DFT results

Cs2SnPoSe2 [No. 12]
functional: r2SCAN+rVV10
V_zz(Sn): -13.5 ×10²¹ V/m²
electric field gradient asymmetry η at the tin nucleus: 0.74
V_zz(Po): 160 ×10²¹ V/m²
electric field gradient asymmetry η at the polonium nucleus: 0.04

CsGd2CuSe3S [No. 63]
functional: r2SCAN+rVV10
size of the Gd NMR quadrupolar coupling C_Q: 61.4 MHz
highest nuclear quadrupole resonance frequency of gadolinium: 32.8 MHz
V_zz(Cu): -3.19 ×10²¹ V/m²
electric field gradient asymmetry η at the copper nucleus: 0.69
size of the Cu NMR quadrupolar coupling C_Q: 17.0 MHz
highest nuclear quadrupole resonance frequency of copper: 9.13 MHz

Sr2BeZrS5 (strontium beryllium zirconium sulfide) [No. 36]
functional: r2SCAN shifted to the HSE06 gap
static index of refraction (electronic only): 2.42
high-frequency relative permittivity: 5.83
RI at 589 nm: 2.63
optical birefringence (λ → ∞): 0.132
double refraction for 589 nm light: 0.205
E_onset (direct absorption, α = 1/μm): 2.18 eV

Mn-Fe-Ga compound MnFe4Ga [No. 2]
functional: r2SCAN
C24: 3.3 GPa
C25: 3.4 GPa
C26: 43.5 GPa
C34: -4.8 GPa
C35: -45.6 GPa
C36: -12.9 GPa

FeCrO2Cl2 [No. 25]
functional: r2SCAN+U+rVV10
local magnetic moment on Cr: 2.45 μ_B

Rb2KNpSe4 (rubidium potassium neptunium selenide) [No. 10]
functional: r2SCAN+rVV10
minimum neptunium–selenium bond distance d_min: 2.66 angstrom
minimum potassium–selenium bond distance d_min: 3.20 angstrom
minimum rubidium–selenium bond distance d_min: 3.32 angstrom

YIrGe2 [Immm]
functional: r2SCAN
bare conduction-electron plasma energy E_p: 3.27 eV
lowest of the three principal unscreened plasma energies: 2.30 eV
lowest-energy plasmon: 17.97 eV
solar absorptance α_s (opaque): 51 %
visible light transmission (VLT) through a 10 nm film: 30 %
width of the photon-energy range with hyperbolic dispersion: 0.00 eV

Fr2Na3Cl5 [Immm]
functional: r2SCAN+rVV10
effective hole mass parallel to b: 6.5 m_0
hole mass along the a-axis: 13 m_0

Ti2ZnSb3 (titanium zinc antimonide) [No. 115]
functional: r2SCAN
mean net atomic charge of Ti from Bader analysis: 1.26 e
mean net atomic charge of Zn from Bader analysis: -0.11 e
mean net atomic charge of Sb from Bader analysis: -0.81 e

Ge3SbSe6 [P21/m]
functional: r2SCAN+rVV10
ρ_calc: 5.35 g/cc

C10H10N4O6 [No. 43]
functional: r2SCAN+rVV10
effective mass of electrons along the crystallographic c axis: 2.0 m_0
electron effective mass along [010]: 28 m_0
electron effective mass along the a axis: 37 m_0

CaPd9Sb2 [P4/mmm]
functional: r2SCAN
Drude plasma frequency: 2.76 eV
root-mean-square Fermi velocity: 4.15 ×10⁵ m/s
ρλ: 29.2 ×10⁻¹⁶ Ω m²
minimum plasma frequency: 2.72 eV
largest principal plasma frequency: 2.79 eV
ρλ along the most favorable axis: 28.7 ×10⁻¹⁶ Ω m²